First-principles data

* clean anatase TiO₂(101), surface O atom (bonded to 2 Ti, and to Si of the adsorbate; 0.1 Å above the adsorbate-free surface's top heavy atom) beside reacted SiF4 (split into F3Si (on O and Ti) and F (on Ti)), coverage 0.86 per nm²: r²SCAN+rVV10 (remark: other products may be lower) shortest bond length O-Ti 2.03 Å, longest bond length O-Ti 2.13 Å, bond length O-Si (to the adsorbate) 1.60 Å